M'-type TaGdO₄(010) slab, 16.4 Å slab by GGA-PBEsol → mean distance to the nearest neighbour 1.968 Å, distance between the film's outermost nuclei 15.52 Å, shortest distance between two atoms 1.838 Å
SiO₂, (10-11)-oriented film, ca. 14 Å thick, outermost oxygen exchanged for sulfur by GGA-PBEsol → mean distance to the nearest neighbour 1.646 Å, height between the outermost atoms 13.23 Å, distance from a replaced site to the nearest atom of the rest of the film 2.117 Å
Sn₆Pd₄La(001) slab in I-42m, 10.0 Å slab by r²SCAN → mean distance to the nearest neighbour 2.692 Å, distance between the film's outermost nuclei 9.188 Å, shortest distance between two atoms 2.564 Å
VNi2Al in Fm-3m, (110) surface, 4.1 Å film by r²SCAN → mean distance to the nearest neighbour 2.338 Å, distance between the film's outermost nuclei 2.292 Å, shortest distance between two atoms 2.307 Å
NbNaK₂O₄(100) slab in I-4, 8.6 Å slab by GGA-PBEsol → mean distance to the nearest neighbour 2.077 Å, distance between the film's outermost nuclei 9.321 Å, shortest distance between two atoms 1.833 Å
V2Ru in Cmcm, (001) surface, 10.5 Å film by r²SCAN → mean distance to the nearest neighbour 2.526 Å, distance between the film's outermost nuclei 8.441 Å, shortest distance between two atoms 2.444 Å
MoPt2Ge3 in Pmc21, (010) surface, 9.3 Å film by r²SCAN → mean distance to the nearest neighbour 2.507 Å, distance between the film's outermost nuclei 8.103 Å, shortest distance between two atoms 2.467 Å
In₂Ag₄Au₅(010) slab in Pbam, 9.3 Å slab by GGA-PBEsol → mean distance to the nearest neighbour 2.808 Å, distance between the film's outermost nuclei 7.981 Å, shortest distance between two atoms 2.775 Å
Ni3Fe in R-3m, (11-20) surface, 6.2 Å film by GGA-PBEsol → mean distance to the nearest neighbour 2.374 Å, distance between the film's outermost nuclei 4.907 Å, shortest distance between two atoms 2.346 Å
InCo₂U₂(100) slab in P4/mbm, 7.3 Å slab by GGA-PBEsol → mean distance to the nearest neighbour 2.535 Å, distance between the film's outermost nuclei 5.804 Å, shortest distance between two atoms 2.438 Å
VCr2 in Cmcm, (010) surface, 18.2 Å film by r²SCAN → mean distance to the nearest neighbour 2.421 Å, distance between the film's outermost nuclei 16.28 Å, shortest distance between two atoms 2.336 Å
NiPt₃Co₃(11-20) slab in R3m, 5.3 Å slab by GGA-PBEsol → mean distance to the nearest neighbour 2.413 Å, distance between the film's outermost nuclei 4.056 Å, shortest distance between two atoms 2.266 Å
InZnSr₃(001) slab in Cmcm, 11.3 Å slab by r²SCAN → mean distance to the nearest neighbour 3.310 Å, distance between the film's outermost nuclei 8.701 Å, shortest distance between two atoms 3.207 Å
Sn₃CuAu₂(11-20) slab in P6₃22, 3.7 Å slab by r²SCAN → mean distance to the nearest neighbour 2.678 Å, distance between the film's outermost nuclei 2.633 Å, shortest distance between two atoms 2.635 Å
HgSrO₂, (11-20)-oriented film, ca. 12 Å thick, outermost mercury exchanged for magnesium by GGA-PBEsol → mean distance to the nearest neighbour 2.051 Å, height between the outermost atoms 9.236 Å, distance from a replaced site to the nearest atom of the rest of the film 1.825 Å
Zn₂AgMg(100) slab in I-4m2, 4.1 Å slab by r²SCAN → mean distance to the nearest neighbour 2.671 Å, distance between the film's outermost nuclei 2.694 Å, shortest distance between two atoms 2.607 Å
NiPd₄(001) slab in I4/mmm, 9.3 Å slab by r²SCAN → mean distance to the nearest neighbour 2.639 Å, distance between the film's outermost nuclei 7.289 Å, shortest distance between two atoms 2.563 Å
Sc₂S₃ in P-3m1, two-dimensional crystal, 3-layer-thick film by HSE06+D3 → mean distance to the nearest neighbour 2.519 Å, height between the outermost atoms 24.23 Å, mean spacing of the layers 9.199 Å
B1 NaCl(001) slab, 11.2 Å slab by r²SCAN → mean distance to the nearest neighbour 2.775 Å, distance between the film's outermost nuclei 8.494 Å, shortest distance between two atoms 2.756 Å
Al₂InZn₂(100) slab in I4/mmm, 4.0 Å slab by r²SCAN → mean distance to the nearest neighbour 2.581 Å, distance between the film's outermost nuclei 2.344 Å, shortest distance between two atoms 2.478 Å
Nb₂TaO₆(001) slab in P4₂/mnm, 8.7 Å slab by r²SCAN → mean distance to the nearest neighbour 1.980 Å, distance between the film's outermost nuclei 7.279 Å, shortest distance between two atoms 1.934 Å
SrZn2InGa in I4mm, (100) surface, 8.8 Å film by r²SCAN → mean distance to the nearest neighbour 2.710 Å, distance between the film's outermost nuclei 7.000 Å, shortest distance between two atoms 2.439 Å
Sn₃GaSc₂(001) slab in I4₁/amd, 15.1 Å slab by r²SCAN → mean distance to the nearest neighbour 2.960 Å, distance between the film's outermost nuclei 13.28 Å, shortest distance between two atoms 2.939 Å
Al₂Ta₂Hf, (100)-oriented film, approximately 11 Å thick, indexed in the ordered unit cell, with Ga on the outermost Al sites by GGA-PBEsol → mean distance to the nearest neighbour 2.637 Å, height between the outermost atoms 9.162 Å, distance from a replaced site to the nearest atom of the rest of the film 2.542 Å